TASK gives interstitial O near the interface of SiO2 on Si3N4 (3.0 Å into the amorphous SiO2 from interface 1, bonded to 2 Si at charge 0, bonded to 2 Si at charge -2) (remark: one site in one model; a metastable level in HSE06; the defect moves or rebonds away from this site; its depth differs with its charge; the same calculation in HSE06 missed its lab check) a transition level above valence band of amorphous Si3N4 (0/-1) of 0.98 eV.